According to transition-state theory on HSE06-D3(BJ)//r2SCAN+rVV10, the etch step (*O)Si(OH)3 + H2O(g) → *OH + Si(OH)4(g) (H2O breaking the last Si-O back bond; once the site has reacted with 2 H2O) on α-quartz SiO2(10-10) with 7.6 vicinal silanols per nm² (1.31 nm² cell) (remark: r2SCAN+rVV10 missed its lab check on barriers; the products lie above the transition state) has a log10 of the rate of crossing the barrier in s⁻¹ (from the gas at 1 Torr, per free site, 250 °C) of -5.2, a log10 of the rate of crossing the barrier in s⁻¹ (from the gas at 1 Torr, per free site, 600 °C) of -2.2, a log10 of the rate constant of crossing the barrier in s⁻¹ (from the adsorbed state, 25 °C) of -11.1, a log10 of the rate constant of crossing the barrier in s⁻¹ (from the adsorbed state, 250 °C) of -0.6 and a log10 of the rate constant of crossing the barrier in s⁻¹ (from the adsorbed state, 600 °C) of 5.0.